Within RPBE, diffusion of the pair of substitutional S and a vacancy on Ir sites along the Σ3 (111)[1-10] symmetric tilt grain boundary in CsCl-type IrAl (remark: not checked against measurements) is found to have a point-defect segregation energy from bulk IrAl (negative if exothermic) of -1.43 eV.